NiRh4 [I4/m], at 2.5 GPa | HSE06 | lowest optical phonon at the zone centre (negative if imaginary) 135.2 cm⁻¹